H/Si(001)-(2×1), H-covered everywhere but the reaction site, reaction Ge2H6(g) → Ge2H5* + H* (dissociative adsorption) at the two atoms of one dimer (bare Si and bare Si), slab model with a 2.36 nm² lateral cell
functional: r²SCAN+rVV10
zero-point correction to E$_{a}$ from the adsorbed state: -0.02 eV
ΔE$_{ZPE}$ of the TS with respect to the separated reactants: -0.01 eV
zero-point energy correction to the adsorption energy before reaction: 0.02 eV
change in zero-point energy from the separated reactants to the product: 0.05 eV

α-cristobalite SiO2(101) with 4.9 single silanols per nm², reaction O-AlEt2* → O-Al(CH2CH2)* + C2H6 (hydrogen transfer between ligands; following O-H* + AlEt3 → O-AlEt2* + C2H6; the grafted Al is bonded to one O and one OH of the surface), 1.63 nm² cell
functional: r²SCAN+rVV10
zero-point correction to the activation barrier: -0.15 eV
zero-point vibrational energy (ZPVE) correction to the reaction energy for forming the separated products: -0.08 eV